According to r2SCAN0, Sr5Nb4O15 in P-3c1 (remark: of the electrons alone, at long wavelengths) has a RI of 2.01 and an optical birefringence of 0.120.
According to PBE, w-aluminum nitride (remark: of the electrons alone, at long wavelengths) has a RI of 2.13 and an optical birefringence of 0.0518. In the lab, AlN (P63mc) shows a refractive index of 2.15 (wurtzite, 300 K, infrared).
According to HSE06, bismuth oxyselenide (Bi₂O₂Se) in I4/mmm (on the r2SCAN structure) (remark: on the structure from r²SCAN, of the electrons alone, at long wavelengths) has a RI of 3.23 and an optical birefringence of 0.388.
At the r²SCAN level, scheelite-type strontium molybdate in I4₁/a (remark: of the electrons alone, at long wavelengths) shows a RI of 1.86 and an optical birefringence of 0.00171. In the lab, SrMoO4 (I41/a) shows a refractive index of 1.91 (at 589 nm).